r2SCAN+rVV10//rev-vdW-DF2 run on the reaction Al(CH3)2F* → Al(CH3)2* + F* on Al-terminated Al3Ta(110) (remark: this method puts whole depositions too far uphill) finished: reaction energy with each species adsorbed separately = 0.80 eV
RPBE//rev-vdW-DF2 run on CHCCHC* → 2 CHC* on O-precovered Ru(0001) (3.9 O/nm²), periodic surface cell of 1.02 square nanometres (remark: not checked against measurements) finished: reaction energy with each species adsorbed separately = 0.52 eV
HSE06-D3(BJ)//r2SCAN+rVV10 run on a-SiO2 surface terminated by 4.1 Si-CH3 nm⁻², reaction Mo(CO)6 → MoC6O6(CH3)* (in which the surface's Si-C bond parts, with what it took from the surface in brackets), 1.45 nm² periodic slab model (remark: not checked against measurements; may include the release of crowding strain; one patch of a glass that a learned potential made; the slab may have a lower form) finished: reaction energy from the separated reactants to the adsorbed products = -0.01 eV
RPBE//r2SCAN+rVV10 run on amorphous Si3N4 with 4.3 F and 4.3 NH per nm², etch step (*N)SiF3 + HF(g) + NH3(g) → *NH + NH3(g) + SiF4(g) (HF breaking the last Si-N back bond, with NH3 as the proton's relay; once the site has reacted with 2 HF), at the Si that starts bonded to F at 1.57, F at 1.58, F at 1.58 and N at 1.67 Å, whose 1.67 Å bond breaks, 1.16 nm² cell (remark: not checked against measurements; its edge-sharing tetrahedra may be unusually reactive; one patch of a glass that a learned potential made; one site of one small amorphous model; the surface is metastable, as it has a lower form) finished: E(separated products) − E(separated reactants) = -0.82 eV, energy of reaction from infinitely separated reactants to surface-bound products prior to desorption = -0.77 eV, energy required to desorb both gaseous products = -0.05 eV
HSE06-D3(BJ)//r2SCAN+rVV10 run on a-TiO2 slab with 4.1 surface OH per nm², reaction O-H* + RuO4 → O-RuO3(OH)*, 1.46 nm² periodic slab model (remark: not checked against measurements; its electronic state is in doubt; one patch of a glass that a learned potential made) finished: reaction energy from the separated reactants to the adsorbed products = 0.34 eV
RPBE//rev-vdW-DF2 run on cyclo[CH(O)CH2CH2CHCHCH]_ad + O_ad → cyclo[CH(O)CH2CHCHCHCH]_ad + OH_ad on the (110) surface of Mo (remark: not checked against measurements) finished: reaction energy with each species adsorbed separately = 0.71 eV
optB88-vdW//rev-vdW-DF2 run on reaction Rh(acac)(cod)* + O* → Rh(acac)* + cyclo[CH(O)CH2CH2CHCHCH2CH2CH]* on Rh(211), acac: acetylacetonate, cod: 1,5-cyclooctadiene (remark: this method puts whole depositions too far uphill) finished: reaction energy with each species adsorbed separately = -0.24 eV
r2SCAN+rVV10//rev-vdW-DF2 run on the reaction HI* → H* + I* on Ni/Si-terminated NiSi(111) (remark: not checked against measurements) finished: reaction energy with each species adsorbed separately = -2.15 eV